First-principles data

| Compound | Method | Remark | Valence offset (film less substrate) [eV] | Conduction offset (film less substrate) [eV] |
|---|---|---|---|---|
| ZnGeAs2(100)/Si(100) heterojunction, coincidence cell 2 | r2SCAN+rVV10 | this method missed its lab check | 0.33 | 0.18 |
| B6O(01-12)/t-ZrO2(100) heterojunction | r2SCAN+rVV10 with HSE06 band edges | - | 2.68 | -0.21 |
| InGaAs2(112) [zincblende (110)]/ZnSnAs2(110) heterojunction, coincidence cell 2 | HSE06 hybrid DFT | not checked against measurements | -0.01 | -0.08 |
| MgGeAs2(100)/Sc2O2S(0001) heterojunction | r2SCAN+rVV10 with HSE06 band edges | - | 1.62 | -0.11 |
| Ag2BaSnSe4(001)/MgSiN2(010) heterojunction | r2SCAN+rVV10 with HSE06 band edges | - | 1.67 | -3.04 |
| AlF3(10-11)/Te2SO7(010) heterojunction | r2SCAN+rVV10 with HSE06 band edges | - | -2.44 | 3.48 |
| CdSnAs2(100)/CuInTe2(001) heterojunction, coincidence cell 2 | r2SCAN+rVV10 | not checked against measurements | -0.67 | -0.96 |
| LaBO3(101)/Sr3GeO(010) heterojunction | r2SCAN+rVV10 with HSE06 band edges | - | -4.87 | 1.21 |
| As2Te3(001)/Zr3GeO8(101) heterojunction | r2SCAN+rVV10 with HSE06 band edges | - | 3.08 | -1.97 |
| Cu2ZnGeS4(001)/ZnGeN2(010) heterojunction | r2SCAN+rVV10 with HSE06 band edges | - | 0.71 | -0.89 |
| P-4m2 Si3Ge(110) [diamond structure (100)] on Fd-3m Ge(100), fit 2 | r2SCAN+rVV10 | not checked against measurements | -0.56 | -0.47 |
| I-42d ZnGeAs2(101) on I-42d CuAlSe2(101), fit 2 | r2SCAN+rVV10 with HSE06 band edges | this method missed its lab check | 0.62 | -0.66 |
| cubic CdSe(110)/InGaSb2(112) [zincblende (110)] heterojunction, coincidence cell 2 | HSE06 hybrid DFT | not checked against measurements | -1.51 | -0.24 |
| SbI3(10-11)/YTaO4(010) heterojunction | r2SCAN+rVV10 with HSE06 band edges | - | 1.95 | -1.49 |
| Pnma YScO3(110) on R-3 CaSnO3(0001) | r2SCAN+rVV10 with HSE06 band edges | - | 0.69 | 2.19 |
| LiI(100)/Ca2Ge(100) heterojunction | r2SCAN+rVV10 with HSE06 band edges | - | -3.09 | 1.17 |
| cubic CdSe(110)/TiS3(001) heterojunction | r2SCAN+rVV10 with HSE06 band edges | - | -0.23 | 0.08 |
| RuSi(110)/AlGaAs2(100) [zincblende (110)] heterojunction | r2SCAN+rVV10 with HSE06 band edges | - | 0.71 | -0.34 |
| CdSiAs2(110)/CdGeAs2(110) heterojunction, coincidence cell 3 | r2SCAN+rVV10 | this method missed its lab check | -0.27 | 0.72 |
| Mg2Sn(111)/RbHoS2(0001) heterojunction | r2SCAN+rVV10 with HSE06 band edges | 4f levels left out | 0.11 | -3.00 |
| Y3Al5O12(110)/rhombohedral CuAlO2(01-12) heterojunction | r2SCAN+rVV10 with HSE06 band edges | - | -2.07 | 0.68 |
| In2O3(110)/polar orthorhombic ZrO2(110) heterojunction | r2SCAN+rVV10 with HSE06 band edges | - | -0.34 | -3.23 |
| I41/a BaWO4(101) on R3m InSe(0001) | r2SCAN+rVV10 with HSE06 band edges | - | -1.08 | 4.02 |
| Sr2ZnN2(001)/BaO2(001) heterojunction | r2SCAN+rVV10 with HSE06 band edges | - | 2.45 | 0.22 |
| cubic CdS(100)/MgSiAs2(001) heterojunction, coincidence cell 2 | HSE06 hybrid DFT | not checked against measurements | -0.93 | -0.58 |
| GaS(0001)/Sr3As4(010) heterojunction | r2SCAN+rVV10 with HSE06 band edges | - | -1.53 | -0.38 |
| KZnF3(100)/Sr3V2O8(0001) heterojunction | r2SCAN+rVV10 with HSE06 band edges | - | -1.00 | 0.15 |
| Pmna PdP2O6(210) on P-3m1 Ge2Sb2Te5(0001) | r2SCAN+rVV10 with HSE06 band edges | - | -1.79 | 1.83 |
| P-43m Cu3VSe4(100) on P42/nmc HfO2(001) | r2SCAN+rVV10 with HSE06 band edges | - | 4.48 | -0.13 |
| I-42d ZnGeAs2(100) on F-43m AlP(100), fit 2 | r2SCAN+rVV10 | not checked against measurements | 1.07 | -0.21 |
| NaMgF3(001)/LuNiSb(110) heterojunction | r2SCAN+rVV10 with HSE06 band edges | - | -7.45 | 1.82 |
| Sb2Se3(100)/CaMg2Sb2(0001) heterojunction | r2SCAN+rVV10 with HSE06 band edges | - | -1.30 | -1.13 |